tetragonal CaBGeP (P4/nmm, No. 129) was studied in PBEsol, where its enthalpy of formation equals -0.3 eV/atom.
Within SevenNet-0 (machine-learned potential), CaLa2S4 (I-42d) (+1% biaxial strain in the (001) plane) is found to have a strain-induced change in total energy of 1.661 meV atom⁻¹ and a ⟨σ∥⟩ (tension positive) of 1.099 GPa.
hexagonal LuCl3 (P6_3/m, No. 176) was studied in PBEsol, where its enthalpy of formation equals -2.2 eV/atom. Measurements on LuCl3 (C2/m) find a formation enthalpy of -227.8 kcal/mol (298 K, solution calorimetry).
CaF2-type CoSi2 ((001)-plane biaxial strain: +2%) was studied in PET-OMat-S (machine-learned potential), where its lowest zone-center optical phonon frequency (negative if imaginary) equals 286.2 1/cm.
Within PBEsol, orthorhombic ordered Zr0.5Ti0.5NbSi2 (Pmm2, No. 25) (under 10 GPa pressure) is found to have a DOS near EF (about ±0.2 eV) of 0.527 states/eV per atom.
tetragonal CsRbFCl (P4mm, No. 99) (under uniaxial strain of +1.5% in the [110] direction) was studied in vdW-DF-cx, where its strain-induced change in total energy equals 0.893 meV atom⁻¹ and its axial stress under uniaxial loading (tensile positive) equals 0.539 GPa.
Within PBE, tetragonal ordered Sn0.5Si0.5O2 (P-42_1m, No. 113) ((001)-plane biaxial strain: +1.5%) is found to have a mean atomic volume of 10 A^3/atom.
trigonal InGa2As3 (P3m1, No. 156) was studied in PBEsol, where its mean nearest-neighbour distance equals 2.479 angstrom, its cell length a equals 4.107 angstrom, its c equals 10.09 angstrom and its average nearest-neighbor distance at the 4-coordinate As site equals 2.519 angstrom.